Calculated properties

At the GGA-PBEsol level, a neutral Mo-on-Hf antisite in HfZrWMo3 (R3m) (24-atom cell, from the pure elements) shows a defect formation enthalpy ΔH_f of 1.7 eV.

According to r2SCAN meta-GGA, WAl6O12 (#148) has a cell volume per atom of 9 Å³/atom.

At the GGA-PBE level, the (110) surface of Ti3Co2NiSi3 (Amm2) (3.5 Å film) shows an electronic DOS in a window of about ±0.2 eV centered on the Fermi energy of 0.828 states/eV per atom.

According to GGA-PBEsol, the (001) face of NaCl-type ScSb (5.9 Å film) has an electron work function of 4.3 eV.

At the DFT-LDA level, a Se_C center in TaTiCN (#160) (1 in 7) (remark: doubtful: it includes the strain energy of another functional's geometry) shows a substitutional energy of 3.2 eV.

According to PET-OMat-S (machine-learned potential), a neutral V_Sn center in SnSi2Ge3 (#156) (24-atom cell, from the pure elements) has a defect formation enthalpy ΔH_f of 1.6 eV.

According to rVV10, a freestanding sheet of CrSBr (#59) (1 layer) has an E_vac − E_CBM of 5.4 eV.

According to GGA-PBEsol, Ge3Sn3N8 (#6) has a D_calc of 5.662 g cm⁻³, a mean nearest-neighbour distance of 1.894 Å, a lattice constant a of 8.396 Å, a b lattice parameter of 3.248 Å, a c-axis length of 8.426 Å and an angle between the a and c axes of the conventional cell of 118.9 °.

At the HSE06@PBE level, 2H-SnS2 (#164) shows a computed widest band gap in the vicinity of the Fermi level of 2.152 eV and a computed E_LUMO − E_HOMO of 2.152 eV. Experiment gives SnS2 (P-3m1) a band gap of 2.2 eV (n-type).

According to GGA-PBEsol, NaLi7HfO6 (P1) has a D_calc of 4.056 g cm⁻³, a mean nearest-neighbour distance of 1.934 Å, a lattice constant a of 5.454 Å, a b lattice parameter of 5.651 Å, a c-axis length of 5.996 Å and an average bond length from Li to its 4 closest atoms of 2.026 Å.

At the MACE-MPA-0 (machine-learned potential) level, NbCrO4 (#119) shows a cell volume per atom of 13 Å³/atom.

At the revPBE level, the (11-20) face of ZnCdSeTe (#156) (8.5 Å film) (remark: doubtful: it includes the strain energy of another functional's geometry) shows a specific surface energy of 0.0 J/m².

According to DFT-LDA, the (001) face of rutile HfO2 (8.0 Å film) has an ionization energy of 5.5 eV.

At the GGA-PBEsol level, a Mn_Fe center (13-fold site) in Fe3C (#62) (1 in 24) shows an electronic DOS in a window of about ±0.4 eV centered on the Fermi energy of 1.023 states/eV per atom, a spin polarisation near the Fermi level of -0.96 %, a net spin magnetisation per cell of 35.97 Bohr magnetons and a maximum site-projected spin moment of 1.740 Bohr magnetons.

At the revPBE level, a neutral V_C center (site 3 of 3) in TaC (#186) (36-atom cell) shows an electronic DOS in a window of about ±0.4 eV centered on the Fermi energy of 0.426 states/eV per atom.

At the SevenNet-0 (machine-learned potential) level, a Ta_Nb center in NbHfS4 (#164) (1 in 4) (remark: doubtful: it includes the strain energy of another functional's geometry) shows a substitutional energy of -0.3 eV.